Computed values

potassium monosilicide (KSi) in I4₁/acd, 300 K | r²SCAN | κph ∥ a 0.69 W/mK | κL along b 0.69 W/mK | lattice thermal conductivity along [001] 0.59 W/mK
Cs2HgSe2 in Pbam, at 300 K | r²SCAN+rVV10 | κph ∥ a 0.51 W/mK | κL along b 0.47 W/mK | lattice thermal conductivity along [001] 0.54 W/mK